{"formula": "CuW2Ta3", "sg": "P4/mmm", "xc": "HISS", "calculated band gap [eV]": 0.00}
{"formula": "K2NiF4-type SnBa2O4", "xc": "HSE06", "calculated band gap [eV]": 4.45}